{"compound": "In2AlAs3", "space_group": "I-4m2", "method": "HSE06 hybrid DFT", "calculated direct band gap [eV]": 1.05}
{"compound": "Sr4GeN4", "space_group": "C2/c", "method": "HSE06 hybrid DFT", "calculated direct band gap [eV]": 2.13}